* monoclinic indium iridium sulfide In7Ir9S24 (C2/m), spin-unpolarized: r2SCAN+rVV10 density 6.71 g cm⁻³, cohesive energy E_c 4.58 eV atom⁻¹
* rhombohedral calcium thorium carbide CaTh3C6 (R3c): r2SCAN meta-GGA density 8.39 g cm⁻³, formation energy ΔE_cp relative to the most competing phases 103 meV per atom, cohesive energy E_c 6.83 eV atom⁻¹, total density of states (TDOS) at E_F 0.49 per eV per atom
* orthorhombic Mn2CoSn intermetallic (Imm2): r2SCAN meta-GGA density 7.91 g cm⁻³, formation energy ΔE_cp relative to the most competing phases 142 meV per atom, cohesive energy E_c 3.64 eV atom⁻¹, total density of states (TDOS) at E_F 0.56 per eV per atom
* (PH4)Cl·3HF (R3): r2SCAN+rVV10 density 1.47 g cm⁻³, formation energy ΔE_cp relative to the most competing phases 66 meV per atom, cohesive energy E_c 2.92 eV atom⁻¹
* trigonal Sn2Sb2Te2S3 (P-3m1): HSE06+D3 density 5.96 g cm⁻³, formation energy ΔE_cp relative to the most competing phases 46 meV per atom
* cubic Cs2Ni2(SeO4)3 (P2_13): r2SCAN+U density 4.77 g cm⁻³, formation energy ΔE_cp relative to the most competing phases 12 meV per atom
* triclinic copper nickel oxide CuNi3O7 (P-1): r2SCAN meta-GGA density 5.49 g cm⁻³, formation energy ΔE_cp relative to the most competing phases 31 meV per atom, cohesive energy E_c 4.29 eV atom⁻¹
* LiCaPdSb (F-43m): r2SCAN+rVV10 density 6.01 g cm⁻³, cohesive energy E_c 3.61 eV atom⁻¹, total density of states (TDOS) at E_F 0.007 per eV per atom